First-principles data

| Formula | Space group | Method | Remark | Formation energy per atom [eV/atom] |
|---|---|---|---|---|
| Cs6GaBAs4 | C2, #5 | DFT-PBEsol | - | -0.37 |
| GaMoO4F | P4/nmm, #129 | DFT-PBEsol | - | -2.09 |
| Au5Cu4Ge | P4/mmm | vdW-DF | doubtful: it includes the strain energy of another functional's geometry | 0.09 |
| Rb2CaZn2Se4 | C2/m | SevenNet-0 (machine-learned potential) | - | -1.21 |
| VMoNi12InGa | I4mm, #107 | DFT-r2SCAN | - | -0.16 |
| Y3Cu3PdGa4 | Imm2 | PET-MAD-S 1.6 (machine-learned potential) | - | -0.61 |
| ScNiSn | F-43m, #216 | DFT-HSE06 | doubtful: it includes the strain energy of another functional's geometry | -0.69 |
| Cs3RbGd4Se8 | R-3m, #166 | PET-OMat-S (machine-learned potential) | - | -1.74 |
| Ca4GeSe5 | I4, #79 | vdW-DF3-opt2 | doubtful: it includes the strain energy of another functional's geometry | -1.72 |
| AgHg2GaSeS3 | Cm, #8 | DFT-PBEsol | - | -0.33 |
| RhAl3 | P63/mmc, #194 | DFT-HSE06 | doubtful: it includes the strain energy of another functional's geometry | -0.80 |
| Cd4ZnS3Se2 | Cm | PET-MAD-S 1.6 (machine-learned potential) | - | -0.82 |
| Pd3Au3Ag3In4Sn2 | R3, #146 | DFT-r2SCAN | - | -0.22 |
| Y4AlSe2 | Cmcm, #63 | DFT-r2SCAN | - | -1.31 |
| Cs2TaBrCl3I2 | Fmm2, #42 | DFT-HSE06 | - | -1.51 |
| Mo8C3P | P422 | optB88-vdW | doubtful: it includes the strain energy of another functional's geometry | 0.11 |